{"compound": "PdTi2Zr", "space_group": "P4/mmm, #123", "method": "EAM (force field)", "remark": "doubtful: it relaxed to a cell whose proportions differ from the given one's by over 8%", "bulk modulus [GPa]": 131}
{"compound": "VZnAgO4", "space_group": "I-4, #82", "method": "SevenNet-0 (machine-learned potential)", "bulk modulus [GPa]": 55}
{"compound": "Zn3AuPd2", "space_group": "P4/mmm, #123", "method": "DFT-PBEsol", "bulk modulus [GPa]": 156}
{"compound": "PdCa4", "space_group": "Pm-3m, #221", "method": "DFT-PBEsol", "bulk modulus [GPa]": 27}
{"compound": "Ba2SrCaCd", "space_group": "P4/mmm", "method": "PET-OMat-S (machine-learned potential)", "bulk modulus [GPa]": 12}
{"compound": "Sn3MgSe4", "space_group": "Cmmm, #65", "method": "DFT-PBEsol", "bulk modulus [GPa]": 58}
{"compound": "In2YCsI6", "space_group": "R3, #146", "method": "DFT-PBEsol", "bulk modulus [GPa]": 11}
{"compound": "GeHfO3", "space_group": "R3m", "method": "DFT-PBEsol", "bulk modulus [GPa]": 129}
{"compound": "Rb2K2NaF5", "space_group": "C2/m, #12", "method": "PET-MAD-S 1.6+D3(BJ) (machine-learned potential)", "bulk modulus [GPa]": 34}
{"compound": "Ga4PAs2Sb", "space_group": "P-4m2, #115", "method": "DFT-r2SCAN", "bulk modulus [GPa]": 70}
{"compound": "SnCd4S3Se2", "space_group": "Imm2, #44", "method": "DFT-PBEsol", "bulk modulus [GPa]": 73}
{"compound": "RuPt5", "space_group": "C2/m", "method": "DFT-PBEsol", "bulk modulus [GPa]": 298}
{"compound": "Al3NP2", "space_group": "P3m1, #156", "method": "PET-OMat-S+D3(BJ) (machine-learned potential)", "bulk modulus [GPa]": 101}
{"compound": "W2NbTaC2", "space_group": "P3m1, #156", "method": "MACE-MPA-0 (machine-learned potential)", "bulk modulus [GPa]": 276}
{"compound": "K3SbSe3", "space_group": "R3m, #160", "method": "DFT-PBEsol", "bulk modulus [GPa]": 15}
{"compound": "CdB2GeO6", "space_group": "R-3, #148", "method": "DFT (LDA)", "bulk modulus [GPa]": 176}